Calculated properties

[r2SCAN+rVV10] Y2Ag2Te3Se [Cm], at 300 K: κ_L along a in a single 100 nm grain = 0.71 W/(m·K), b-axis lattice thermal conductivity of a single 100 nm grain = 0.68 W/(m·K), c-axis κ_ph within one 100 nm crystallite = 0.58 W/(m·K)
[PBEsol] Co3InN [Pm-3m]: current-weighted electron mean free path at 300 K = 6.9 nm, current spin polarization (majority spin positive) = 20 %
[r²SCAN] RhSi [Pnma]: average on-site harmonic force constant for rhodium = 214 N/m, average on-site harmonic force constant for silicon = 184 N/m
[r2SCAN+rVV10] ordered Mg0.5Zn0.5Se [R3m] (remark: without LO-TO splitting): highest phonon wavenumber at q = 0 (without LO–TO splitting) = 301 cm^-1
[r²SCAN] B2 Cu2 S1 Se3 [C2]: Kurtz–Perry effective second-harmonic generation coefficient d_KP = 11.2 pm/V, max. d_SHG (all polarizations parallel) = 15.8 pm/V, Miller's rule coefficient Δ = 0.025 pm/V
[r2SCAN+rVV10] Ag1 Se3 Sr1 Y1 [Cmcm] (remark: without LO-TO splitting): highest phonon wavenumber at q = 0 (without LO–TO splitting) = 196 cm^-1
[r2SCAN and r2SCAN+rVV10] ordered Mg0.75Cd0.25Se [P-43m] (remark: signs depend on the cell's orientation): ionic contribution to the electro-optic coefficient r41 = 0.00 pm/V
[r2SCAN and r2SCAN+rVV10] Ba1 Ca1 O1 Sb2 Sr2 [I4mm]: n_o = 2.768, index of refraction for c-polarized light = 2.691
[r2SCAN+SOC] B3 Ge1 [Imma]: σ/τ at zero doping and T = 900 K = 0.00014 ×10¹⁸ per Ω m s
[r2SCAN and r2SCAN+rVV10] La1 P1 S4 [P21/m]: electronic contribution to the dielectric constant = 4.96, optical refractive index = 2.23, linear birefringence = 0.294, sub-gap reflectivity R = 0.145, electronic part of the polarisability (α_el) = 20.4 Å³ per formula unit, maximum polar-mode LO frequency ω_LO = 632 cm^-1
[r²SCAN] ZnGeO3 [Amm2]: C11 = 281 GPa, C12 = 75.4 GPa, C13 = 67.5 GPa, C22 = 258 GPa, C23 = 65.4 GPa, C33 = 93.8 GPa
[r²SCAN] CaBi2O4 [C2/c]: ν of the strongest IR band = 287 cm^-1, intensity of the strongest IR band = 546 km/mol, IR intensity summed over all modes = 5553 km/mol, maximum polar-mode LO frequency ω_LO = 661 cm^-1